DD-PBE0 on HSE06 geometries predicts that Au on Si's site next to B on Si's site in diamond cubic Si (Fd-3m) (charge +1, spin 1/2, about C3v symmetry, nucleus: Au with 1 B at 2.23 Å and 3 Si at 2.51 Å, part of the defect, 2.23 Å from the atom with the most spin) (remark: sensitive to the k-mesh) has a net spin on the atom (in its Voronoi cell) of 0.121 electrons.
PBEsol on HSE06 geometries gives a vacancy of Si in 4H-SiC (P63mc) (4H polytype, charge -3, spin 1/2, on the quasi-cubic site of Si, about Cs symmetry, nucleus: C with 4 Si at 1.87 to 1.91 Å, 3.15 Å from the atom with the most spin) (remark: a mean over unlike nuclei or directions) a net spin on the atom (in its Voronoi cell) of 0.023 electrons.
DD-PBE0 on HSE06 geometries gives Ni on Hf's site in monoclinic HfO2 (P21/c) (charge +2, spin 1, about C1 symmetry, nucleus: Ni with 6 O at 1.84 to 2.01 Å, part of the defect, 1.94 Å from the atom with the most spin) (remark: a lower, rearranged state exists) a net spin on the atom (in its Voronoi cell) of -0.036 electrons.